{"compound": "KZrF5", "space_group": "Immm", "system": "(001) plane strained biaxially by -1%", "method": "DFT (PBEsol)", "lowest optical phonon frequency at Γ (imaginary shown as negative) [cm^-1]": 32.18, "orientationally averaged electronic relative permittivity εr,∞": 1.951, "polarization-averaged long-wavelength refractive index": 1.397}
{"compound": "AuInSn", "space_group": "F-43m", "method": "DFT (PBEsol)", "lowest optical phonon frequency at Γ (imaginary shown as negative) [cm^-1]": 114.0, "λ": 0.436, "mean free path le of conduction electrons at room temperature [nm]": 11.53}
{"compound": "LiVF6", "space_group": "C2/m", "method": "r2SCAN+D3(BJ)", "lowest optical phonon frequency at Γ (imaginary shown as negative) [cm^-1]": -44.27, "orientationally averaged electronic relative permittivity εr,∞": 2.480, "polarization-averaged long-wavelength refractive index": 1.575}
{"compound": "MgGeP2", "space_group": "P-4m2", "system": "uniaxial [100] strain of -1.5%", "method": "PET-OMat-S (machine-learned potential)", "lowest optical phonon frequency at Γ (imaginary shown as negative) [cm^-1]": 99.95}
{"compound": "Sr3CuAg2As3", "space_group": "R32", "system": "(10-10) plane strained biaxially by -3%", "method": "DFT (PBEsol)", "lowest optical phonon frequency at Γ (imaginary shown as negative) [cm^-1]": 69.15}
{"compound": "YCu4Zn2", "space_group": "I4/mmm", "system": "biaxially strained by +2.25% in the (001) plane, cell otherwise fixed", "method": "HSE06 hybrid DFT", "lowest optical phonon frequency at Γ (imaginary shown as negative) [cm^-1]": 87.93}
{"compound": "TaWMo2C4", "space_group": "P3m1", "method": "PET-OMat-S (machine-learned potential)", "lowest optical phonon frequency at Γ (imaginary shown as negative) [cm^-1]": 109.6}
{"compound": "HgSnZn2Te4", "space_group": "I-4", "method": "r2SCAN meta-GGA", "lowest optical phonon frequency at Γ (imaginary shown as negative) [cm^-1]": 20.28}
{"compound": "InGa4P2As3", "space_group": "R3m", "system": "(0001) plane strained biaxially by -1.2%", "method": "MACE-MPA-0 (machine-learned potential)", "lowest optical phonon frequency at Γ (imaginary shown as negative) [cm^-1]": 39.40}
{"compound": "PtSnSe", "space_group": "Pca2_1", "method": "PET-MAD-S 1.6 (machine-learned potential)", "lowest optical phonon frequency at Γ (imaginary shown as negative) [cm^-1]": 79.77, "average lattice thermal conductivity at room temperature [W/(m K)]": 11.19, "isotopically pure lattice thermal conductivity κ_pure at room temperature, averaged over x, y and z [W/(m K)]": 11.40}
{"compound": "CO2", "space_group": "R-3c", "method": "optPBE-vdW", "lowest optical phonon frequency at Γ (imaginary shown as negative) [cm^-1]": 28.57}
{"compound": "GaAlP2", "space_group": "C2/m", "system": "at 2 gigapascals", "method": "r2SCAN meta-GGA", "lowest optical phonon frequency at Γ (imaginary shown as negative) [cm^-1]": 77.54}